Nb3Pd2 [I4/mmm] by HSE06 hybrid DFT -> computed band gap 0.00 eV
Sc2Zr3Ti3P4 [Pmm2] by DFT-LDA -> density of states within about 0.4 eV of the Fermi level 0.691 states/eV per atom
ZrS2Br2 [P-1], sheet, 1 monolayer by HSE06+D3(BJ) -> computed smallest direct gap 2.576 eV, hole mass (harmonic mean over directions) 5.895 m_e
MgPd4Sb [C2/m], neutral Sb-on-Pd antisite defect (next to 2 Mg, 7 Pd and 3 Sb), simulation box of 36 atoms by r2SCAN meta-GGA -> density of states within about 0.4 eV of the Fermi level 0.354 states/eV per atom
Ti6PdSb [Pm-3] by DFT-LDA -> formation energy -0.44 eV per atom
Ge2Si (1 0 0) [P2/m], d_slab = 10.3 Å, hydrogen termination by DFT (PBEsol) -> computed band gap 1.14 eV
Ga2BN2P (1 0 0) [Imm2], slab thickness = 4.8 Å by HSE06 hybrid DFT -> ionization potential 5.77 eV
Mg2PdBi [P4/mmm], Li-for-Mg substitution, 1-in-16 replacement by r2SCAN meta-GGA -> density of states within about 0.4 eV of the Fermi level 0.327 states/eV per atom
LiScC2O6 [R-3], Ge-for-C substitution, 1-in-8 replacement by HSE06 hybrid DFT -> computed widest gap near the Fermi level 5.460 eV, computed gap between filled and empty levels 5.460 eV
YNi3Si2 [P6/mmm] by PBEsol+U -> density of states within about 0.4 eV of the Fermi level 0.658 states/eV per atom
LaScNi2Ga2 [P-3m1] by DFT (PBEsol) -> density of states within about 0.4 eV of the Fermi level 0.779 states/eV per atom
FePd5, (010) film, about 11 Å thick, with Ni for the outermost Pd by r2SCAN meta-GGA -> net magnetic moment 0.97 μB per atom
rock-salt ScS [Fm-3m], Na substituting for Sc, 1 in 16 by DFT (PBEsol) -> substitution energy 0.89 eV
Pt2PdTe6 (10-10) [P-31m], slab thickness = 12.1 Å by TM -> density of states within about 0.2 eV of the Fermi level 0.472 states/eV per atom
Zr3Zn3N [Fd-3m] by vdW-DF-cx -> density of states within about 0.4 eV of the Fermi level 0.656 states/eV per atom
LiInF3, (001) film, thickness t ≈ 13 Å (ordered-cell indices) by WC -> work function 5.32 eV